Crystal, Symmetry, Theory, Remark, Result
tetragonal Pt₂AlO₆, P4₂/mnm, r²SCAN, the magnetic order is undecided, largest atomic magnetic moment 0.11 μB; magnetization 0.09 T; unsigned degree of spin polarisation at EF 5 %; energy change from FM to the most stable non-FM ordering 2.7 meV per magnetic atom
Fe4Ni5Al10, P4/m, r²SCAN, -, largest atomic magnetic moment 1.59 μB; magnetization 0.00 T; unsigned degree of spin polarisation at EF 0.00 %; energy change from FM to the most stable non-FM ordering -104 meV per magnetic atom
tetragonal ZrCo₇Ga₁₆, I4/mmm, r²SCAN, -, largest atomic magnetic moment 1.27 μB; magnetization 0.10 T; unsigned degree of spin polarisation at EF 34 %
cubic Mg₄Ni₃Pt₉, Pm3̄m, r²SCAN, the magnetic order is undecided, largest atomic magnetic moment 0.84 μB; magnetization 0.17 T; unsigned degree of spin polarisation at EF 32 %; energy change from FM to the most stable non-FM ordering 1 meV per magnetic atom
trigonal Fe₂Rh₃Al, P3̄m1, r²SCAN, -, largest atomic magnetic moment 3.41 μB; magnetization 1.30 T; unsigned degree of spin polarisation at EF 77 %; energy change from FM to the most stable non-FM ordering 6 meV per magnetic atom
tetragonal Eu₃Ru₂H₁₀, P4̄m2, r²SCAN, the magnetic order is undecided, largest atomic magnetic moment 6.66 μB; magnetization 1.23 T; unsigned degree of spin polarisation at EF 92 %; energy change from FM to the most stable non-FM ordering 7 meV per magnetic atom
monoclinic SrLa₂IrO₆, P2₁/c, r²SCAN, -, largest atomic magnetic moment 0.49 μB; magnetization 0.00 T; energy change from FM to the most stable non-FM ordering -1 meV per magnetic atom
NiPd5Zn2, Pmmm, r²SCAN, the magnetic order is undecided, largest atomic magnetic moment 0.96 μB; magnetization 0.13 T; unsigned degree of spin polarisation at EF 43 %; energy change from FM to the most stable non-FM ordering 3 meV per magnetic atom
monoclinic FeRuIrGe, P2₁/m, r²SCAN, -, largest atomic magnetic moment 3.30 μB; magnetization 0.00 T; unsigned degree of spin polarisation at EF 0.00 %; energy change from FM to the most stable non-FM ordering -64 meV per magnetic atom
rhombohedral BaIrF₆, R3̄, r²SCAN, the magnetic order is undecided, largest atomic magnetic moment 0.51 μB; magnetization 0.10 T; energy change from FM to the most stable non-FM ordering 0.0 meV per magnetic atom
orthorhombic Ba₂Nd₂Fe₄O₁₁, Cmmm, r²SCAN+U, 4f moments left out, largest atomic magnetic moment 3.83 μB; magnetization 0.00 T; energy change from FM to the most stable non-FM ordering -294 meV per magnetic atom
NaPd7O12, Im-3, r²SCAN, -, largest atomic magnetic moment 0.18 μB; magnetization 0.00 T; unsigned degree of spin polarisation at EF 0.00 %; energy change from FM to the most stable non-FM ordering -5 meV per magnetic atom
monoclinic RbCu₉HgMnSb₄S₁₃, C2, HSE, the magnetic order is undecided, largest atomic magnetic moment 4.26 μB; magnetization 0.09 T
Pr5Ga3, Cm, r²SCAN, 4f moments left out, largest atomic magnetic moment 0.13 μB; magnetization 0.01 T; unsigned degree of spin polarisation at EF 2 %; energy change from FM to the most stable non-FM ordering 20 meV per magnetic atom
LaFe4Sb12, Im-3, r²SCAN, -, largest atomic magnetic moment 1.13 μB; magnetization 0.00 T; unsigned degree of spin polarisation at EF 0.00 %; energy change from FM to the most stable non-FM ordering -16 meV per magnetic atom
triclinic W₄(N₂)(N₃H)(N₃)₂₂, P1, HSE06+D3, the magnetic order is undecided, largest atomic magnetic moment 0.36 μB